DFT results

Formula & Space group & Theory & Electron mean free path at 300 K [nm] \\
\hline
SrCa2Zn2 & Cmmm, orthorhombic & phonons alone in PBEsol, at 300 K & 7.2 \\
Mg2Ga & P-62c, hexagonal & phonons alone in PBEsol, at 300 K & 6.8 \\